The band of the Ge-N stretch of NH2 bonded to Ge (mixed with the wag of NH2 bonded to Ge; the lower in wavenumber of 2 such; one mode per cell) at the reacting site after the step NH3(g) → NH2* + H* (at the two atoms of one dimer (bare Ge and bare Ge)) on otherwise H-covered Si(001)-2×1 (2.4 nm² cell) was studied in PBEsol (remark: not checked against measurements; the product may have lower forms), where its infrared intensity per cell for polarization perpendicular to the surface equals 51 km/mol.

The band of the Si-O stretch of OH bonded to Hf and Si (mixed with the motion of the slab's own bonds; one mode per cell) at the reacting site after the step O-HfCl3* + NH3 → O-HfCl2(NH2)* + HCl (earlier: HfCl4 binds at O-H and loses Cl as HCl) on α-cristobalite SiO₂(101) slab bearing 4.9 single silanols (≡Si-OH) per square nanometer of surface (1.6 nm² cell) was studied in rev-vdW-DF2 (remark: not checked against measurements; the product may have lower forms), where its infrared intensity per cell for polarization perpendicular to the surface equals 59 km/mol.